Computed values

- gas-phase formation of Rh(SiHCl2)(PF3)2 and HCl from RhCl(PF3)2 and SiH2Cl2 by silylation: transition-state theory with Eckart tunneling on r²SCAN-D4//ωB97X-D3(BJ) (remark: not checked against measurements; overstated, as the saddle lies below the reactants) log10(k∞/cm³ molecule⁻¹ s⁻¹) at 100 °C -14.7, log10(k∞/cm³ molecule⁻¹ s⁻¹) at 200 °C -13.9, log10(k∞/cm³ molecule⁻¹ s⁻¹) at 300 °C -13.6, log10(k∞/cm³ molecule⁻¹ s⁻¹) at 400 °C -13.6
- 4H-SiC (P6_3mc), H_{i}-C_{Si} complex, hexagonal Si site, spin moment 0 μB in charge state +1 and 1 μB in charge state 0, metastable in charge state +1: HSE06 + one-dimensional multiphonon theory (remark: other routes probably dominate; such values missed their lab check badly, and real capture can be far faster) direct NMP electron capture cross section, 300 K, charge state +1 8e-21 cm², direct NMP electron capture cross section, 150 K, charge state +1 1.1e-20 cm², direct NMP electron capture cross section, 450 K, charge state +1 1.1e-20 cm², Cn (300 K, direct multiphonon capture, defect charge q = +1 before capture) 1.6e-13 cm³/s, activation energy of the electron capture cross-section near 300 K, charge state +1 0.01 eV, hole-capture cross section of the 0 charge state at 300 K, direct multiphonon process 6.4e-21 cm²
- isolated system of one neutral arsenic atom and one neutral mercury atom, lowest electronic state found, relative to the separated-atom limit: scalar-relativistic PBE0 (remark: not checked against measurements) interaction potential at an internuclear distance of 0.8 Å 571.7 eV, interaction potential at an internuclear distance of 0.9 Å 353.9 eV, interaction potential at an internuclear distance of 1 Å 221.3 eV, interaction potential at an internuclear distance of 1.1 Å 138.6 eV, interaction potential at an internuclear distance of 1.2 Å 87.74 eV, interaction potential at an internuclear distance of 1.3 Å 56.12 eV
- 12-formula-unit anatase TiO2 cell containing 2 Gd_Ti and 1 oxygen vacancy (V_O), most stable ordering identified (P1), optimized at zero stress, undistorted anatase axes labeled so that a ≤ b, single-domain state at 0 K and fixed strain: DFT (LDA) (remark: the same calculation in r2SCAN+rVV10 missed its lab check; the anatase cell is partly reconstructed) avg. static dielectric constant κ 26.3, εs along a 23.8, static dielectric tensor component εbb 28.0, total (ionic + electronic) dielectric constant in the c direction 27.2